Simulation summary

According to transition-state theory on HSE06-D3(BJ)//r²SCAN+rVV10, the reaction O-H* + ZnEt2 → O-ZnEt* + C2H6 (first ligand exchange) on a-HfO2 with 6.7 OH/nm² (1.19 nm² simulation cell) (remark: r2SCAN+rVV10 missed its lab check on barriers; one patch of a glass that a learned potential made) has a decadic logarithm of the rate per available site in 1/s, from the gas phase over the barrier, at 1 Torr and 300 °C of 4.3, a decadic logarithm of the rate per available site in 1/s, from the gas phase over the barrier, at 1 Torr and 400 °C of 3.6, a log10 of the rate constant in s⁻¹ from the adsorbed state at 100 °C of 4.3, a log10 of the rate constant in s⁻¹ from the adsorbed state at 200 °C of 6.1, a log10 of the rate constant in s⁻¹ from the adsorbed state at 300 °C of 7.2 and a log10 of the rate constant in s⁻¹ from the adsorbed state at 400 °C of 8.0.
At the LAK on r²SCAN geometries level, an O atom (bonded to 1 Ga and 2 Zn; 2.85 Å from the defect) at an O vacancy with one H 2.9 Å away (charge -1; as H on metal; the missing O was bonded to 1 Ga and 2 Zn; the metals nearest to the vacant site are Ga at 1.5 Å, Zn at 1.7 Å, Zn at 1.8 Å, Zn at 2.7 Å and Ga at 3.3 Å) in amorphous indium gallium zinc oxide with an atomic ratio of In:Ga:Zn = 1:3:6 (remark: such values missed their lab check; a learned potential made the glass; metals trap two of the electrons, and in HSE06 such forms are almost never as stable as charge +1) shows a ¹⁷O quadrupolar coupling constant C_Q of 3.92 MHz.
According to rev-vdW-DF2//r²SCAN+rVV10, the removal of one surface atom as TaF5(g) on initially bare cubic TaN(100) with 5.2 N per nm² removed and 3 F put in place of each (in-plane supercell area: 0.77 nm2) (remark: not checked against measurements; a rebuilt layer, which a real surface needn't reach; an upper bound; its electronic state is in doubt; r2SCAN+rVV10's magnetism here may be an artefact; the slab may be too thin; the starting surface has a lower form) has a removal energy at the easiest site found, with any ligands taken from the surface of 7.33 eV.
According to r²SCAN+rVV10//rev-vdW-DF2, the reaction Rh(C2H4)2(Cp)* → Rh(cyclo[CCHCHCHCH])(C2H4)2* + H* on Rh(211) precovered with 7.9 O per nm² (1.78 nm² cell) (remark: the same calculation in rev-vdW-DF2 missed its lab check on clean surfaces' barriers; the barrier may be too high, as the path starts above the reactants' lowest state; the slab's lower magnetic state isn't used) has a transition-state energy relative to the gas-phase reactant of -0.62 eV.